First-principles data

With DFT (LDA), we obtain for an Au atom occupying a Fe lattice site in a sheet of FeS (5.56% Au-doped) a density of states within about 0.4 eV of the Fermi level of 0.500 states/eV per atom.